DFT results

Formula, Symmetry, Theory, Result
CaIrGe₂, "Cmcm, no. 63", BEEF-vdW, calculated energy band gap 0.00 eV
Fe₉Sn, "C2/m, no. 12", r2SCAN meta-GGA, volume per atom 12.6 A^3/atom
HfTaOs₄Al₂, "P4/mmm, no. 123", r2SCAN meta-GGA, formation enthalpy -0.62 eV/atom
LaVMn₂, "P4/nmm, no. 129", r2SCAN meta-GGA, volume per atom 19.7 A^3/atom
InRhVO6, Cmcm, r2SCAN meta-GGA, formation enthalpy -1.76 eV/atom
In₂Ta₂O₅, "C2/m, no. 12", r2SCAN meta-GGA, volume per atom 19.9 A^3/atom
Cd₄Zn₁₁Co₂SnS₁₈, "P3m1, no. 156", r2SCAN meta-GGA, spin-spiral stabilization energy relative to the most stable collinear configuration 2.1 meV per magnetic atom; twist rate of the spin spiral 620 ° per nm; real-space periodicity of the spiral magnetic order 6 Å; departure from collinearity between the closest mutually rotated neighbouring moments in the spiral 60 deg
CdAlSbSe (0 1 0) surface, "Pmn2₁, no. 31", r2SCAN+rVV10, γ_surf 0.40 J/m2